DFT results

the insertion of AlCl into H3Ge-Cl / OrbMol (a learned potential, on PBE0 structures) / binding energy Eb of the complex 19.44 kJ mol⁻¹ / ΔEr -166.78 kJ mol⁻¹
Σ13(320) grain boundary in Ir with substitutional Cl at the loose site / LDA (Quantum ESPRESSO, on a learned potential's structure) / E_seg per defect -2.87 eV
C diffusion hop along (NH)_O–Si⁴⁺–O in Si(110)/SiO2 interface model A at a strain of -2.0% (around site 21, ∠Si–O–Si = 141° and 117°) / PET-MAD (a learned potential) / formation energy E_f relative to the atom in bulk crystalline Si 2.85 eV / reaction energy of the hop 2.00 eV
oxygen on Pd(111) at -2% strain / PET-MAD (a learned potential) / oxygen adsorption energy (θ = 1/4 ML) -2.12 eV / differential O adsorption energy from 1/4 to 1/2 ML -1.37 eV / differential adsorption energy of oxygen on going from 1/2 to 1 monolayer 0.114 eV / frequency of the oxygen vibration normal to the surface at 1/4 ML coverage 483 cm-1
Ga substituting for Si in plane 3 (site 1, 4 Si neighbors) at the a-Ni0.50Si0.50/Si interface, sample 3 / a tunnelling model on HSE06 (VASP, unrelaxed) / log₁₀ of contact resistivity ρc in Ω-cm² -9.40
Σ17(410) grain boundary in Mo, second form, with its tight atom taken out / PET-MAD (a learned potential) / E_seg per defect -3.19 eV / grain boundary excess energy 1.86 J m-2 / grain boundary excess volume 0.196 angstrom
a Σ9(221) grain boundary in Cu / PET-MAD (a learned potential) / grain boundary excess energy 0.876 J m-2 / grain boundary excess volume 0.253 angstrom
B hopping along Ge(for Si⁰)-Si³⁺-O at a Si(110)/SiO2 interface, model E (entry 2: Si-Si 2.30 Å, Si-O-Si 121°) with charge +1 / PET-MAD (a learned potential) / reaction energy of the hop 0.766 eV / energy barrier for the hop 2.00 eV
Σ11(113) grain boundary in Cu with O at interstitial site 1 (2-fold supercell) / LDA (CP2K, unrelaxed, minimal basis) / area-specific resistance (ASR) 0.5842 fΩ m²
Sb for Si in plane 4 (site 1, with 4 Si as neighbours) at a contact of amorphous Ni0.50Si0.50 on Si, sample 1 / HSE06 + SOC / segregation energy E_seg from the bulk -0.434 eV / electron barrier height shift -0.861 eV
Ga substituting for Si in plane 3 (site 1, 4 Si neighbors) at the a-Ti0.50Si0.50/Si interface, sample 2 / a tunnelling model on r2SCAN (VASP, relaxed, k points: 4) / log₁₀ of contact resistivity ρc in Ω-cm² -8.93
wide sample 1 of the contact of amorphous Ti0.50Si0.50 on silicon with Si replaced by B at plane 3, site 1 (4 Si neighbours) / HSE06 + SOC / segregation energy E_seg from the bulk -1.14 eV / electron barrier height shift 0.194 eV
S for Ge in plane 2 (site 4, with 2 Ge and 2 Si as neighbours) at a contact of amorphous Ti0.50(Si,Ge)0.50 on Si0.5Ge0.5, wide sample 2 / PET-MAD (a learned potential, unrelaxed) / segregation energy E_seg from the bulk -1.23 eV
H3Si-OCF fragmentation with release of CO / ωB97M-V (PySCF) / activation energy Ea 0.482 eV / reaction energy -2.189 eV
P(PH2) insertion step at the H3Si–SiH3 bond / ωB97M-V (Psi4) / barrier to insertion 29.95 kJ mol⁻¹ / ΔEr -252.79 kJ mol⁻¹ / S–T gap of the attacking species 7.34 kJ mol⁻¹
the insertion of CH(SH) into H3Si-SiH3 / CCSD(T) at the basis limit / barrier to insertion 13.34 kJ mol⁻¹ / ΔEr -318.98 kJ mol⁻¹ / S–T gap of the attacking species 84.16 kJ mol⁻¹
As_Ge defect with 5 Ti, 1 Ge and 3 Si neighbours in amorphous Ti0.50(Si,Ge)0.50 at its contact with the Si0.5Ge0.5 substrate (site 17, wide sample 3) / a tunnelling model on HSE06 + SOC (our DFT code) / log₁₀ of contact resistivity ρc in Ω-cm² -8.84
As for Si in the film (site 8, with 7 Ti and 2 Si as neighbours) at a contact of amorphous Ti0.50Si0.50 on Si, sample 15 / a tunnelling model on r2SCAN (our DFT code, on VASP's structure) / log₁₀ of contact resistivity ρc in Ω-cm² -9.18
a Σ27(115) grain boundary in Rh with P in hole 1 and P in hole 2 / r2SCAN (our DFT code, on a learned potential's structure) / area-specific resistance (ASR) 0.8559 fΩ m²
aluminum jump along O–Si(IV)–SiH2 in model A of amorphous SiO2 (SiH2 in place of oxygen, around 27, Si–O–Si bond angles 126° and 129°) / HSE06 / formation energy E_f relative to the atom in bulk crystalline Si 1.48 eV / reaction energy of the hop 0.651 eV / energy barrier for the hop 2.06 eV
(10-11) Ru GB with O solute in interstitial void 2 / r2SCAN / E_seg per defect -1.55 eV / grain boundary excess energy -1.31 J m-2 / grain boundary excess volume 0.640 angstrom / area-specific resistance (ASR) 0.5703 fΩ m²
C migration along O–Si⁴⁺–O at the Si(001)/SiO2 interface (model A, site 30, Si–O–Si angles 161° and 154°) / PET-MAD (a learned potential) / reaction energy of the hop -0.367 eV / energy barrier for the hop 1.57 eV
Sb for Si in plane 1 (site 2, with 3 Ti and 4 Si as neighbours) at a contact of amorphous Ti0.62Si0.38 on Si, sample 2 / r2SCAN (VASP, relaxed) / segregation energy E_seg from the bulk -1.06 eV / electron barrier height shift -0.0162 eV / change in volume relative to the undoped structure 19.9 Å^3
P hopping along Si⁰-Ge(for Si³⁺)-O at a Si(110)/SiO2 interface, model C (entry 40: Si-Si 2.34 Å, Si-O-Si 140°) / HSE06 / formation energy E_f relative to the atom in bulk crystalline Si 2.71 eV / reaction energy of the hop 0.0502 eV